First-principles data

ordered Mg0.5Zn0.5O [Pmc2_1], Zn-site Ce (Ce_Zn), atomically ordered alloy
functional: DD-RSH-CAM
nearest-neighbour distance d_NN of Ce (neighbour: O), charge +2: 2.08 Å
Ce dopant offset from the lattice site at q = +2: 0.13 Å
nearest-neighbour distance d_NN of Ce (neighbour: O), charge +1: 2.21 Å
Ce dopant offset from the lattice site at q = +1: 0.07 Å

t-zirconium dioxide, Zr-site Ce (Ce_Zr)
functional: DFT (r2SCAN)
remark: this charge state isn't settled
nearest-neighbour distance d_NN of Ce (neighbour: O), charge +2: 2.19 Å
Ce dopant offset from the lattice site at q = +2: 0.04 Å